{"compound": "CuCr2O4", "space_group": "Fd-3m", "method": "rSCAN", "remark": "doubtful", "electronic density of states near the Fermi level (within about 0.4 eV) [states/eV per atom]": 0.457, "spin polarisation of the electronic states near the Fermi level [%]": 99.78}